Computed values

formula; symmetry; theory; remark; net magnetic moment μ [μB per atom]
hexagonal Co5Cu; P-6m2, hexagonal; HSE06; doubtful: the run may have ended in a false, metastable or unconverged electronic or spin state; 1.6